First-principles data

Within G0W0 from r²SCAN+U with spin-orbit coupling, orthorhombic lanthanum ferrite (r2SCAN+U relaxed structure) is found to have a theoretical band gap of 3.78 eV.